First-principles data

compound & symmetry & case & theory & remark & result & observed \\
\hline
monoclinic Cu4ScSr2YZn4 & C2/m, monoclinic & - & DFT (r2SCAN) & - & average volume per atom 20.6 Å^3/atom & - \\
hexagonal B2Co3Sm & P6/mmm, hexagonal & - & DFT (r2SCAN) & - & magnetic moment per atom 1.03 μ_B/atom & saturation moment per atom = 0.0297 μB \\
hexagonal Al3CuNiPtZr3 & P-6, hexagonal & - & DFT (r2SCAN) & - & compression modulus 148 GPa & - \\
orthorhombic carbon tetrafluoride (CF4) & Cmc2_1, orthorhombic & at a pressure of 3 GPa & rev-vdW-DF2 & doubtful & mh* (harmonic average over directions) 5.138 m₀ & - \\